DFT results

- HfZrNbN3 in P3m1, (11-20) surface, 6.3 Å film: r²SCAN mean distance to the closest neighbouring atom 2.112 angstrom, height difference between the highest and lowest nuclei in the film 4.990 angstrom, shortest interatomic contact 2.060 angstrom
- monoclinic FeCo4 (1 0 0) surface in No. 12, 7.1 Å film: GGA-PBEsol mean distance to the closest neighbouring atom 2.397 angstrom, height difference between the highest and lowest nuclei in the film 6.194 angstrom, shortest interatomic contact 2.388 angstrom
- orthorhombic VGeSi (1 1 0) surface in No. 22, 6.1 Å film: GGA-PBE mean distance to the closest neighbouring atom 2.451 angstrom, height difference between the highest and lowest nuclei in the film 5.886 angstrom, shortest interatomic contact 2.427 angstrom
- orthorhombic NiCuO4 (1 1 0) surface in No. 74, 4.0 Å film: GGA-PBEsol mean distance to the closest neighbouring atom 1.800 angstrom, height difference between the highest and lowest nuclei in the film 2.661 angstrom, shortest interatomic contact 1.768 angstrom
- LiZn, (111) film, about 14 Å thick, with Mg for the outermost Li: GGA-PBE mean distance to the closest neighbouring atom 2.633 angstrom, thickness t measured between outermost atomic centres 13.49 angstrom, nearest-neighbour separation between a substitutional atom and the host film 2.743 angstrom
- tetragonal WGeSi (1 1 0) surface in No. 107, 11.5 Å film: GGA-PBEsol mean distance to the closest neighbouring atom 2.551 angstrom, height difference between the highest and lowest nuclei in the film 9.573 angstrom, shortest interatomic contact 2.483 angstrom
- WNb, (100) slab, about 10 Å thick, with Re for the outermost Nb: DFT-LDA mean distance to the closest neighbouring atom 2.632 angstrom, thickness t measured between outermost atomic centres 7.494 angstrom, nearest-neighbour separation between a substitutional atom and the host film 2.578 angstrom
- BaNi2As2 in C2/m, (010) surface, 8.4 Å film: GGA-PBE mean distance to the closest neighbouring atom 2.514 angstrom, height difference between the highest and lowest nuclei in the film 6.778 angstrom, shortest interatomic contact 2.303 angstrom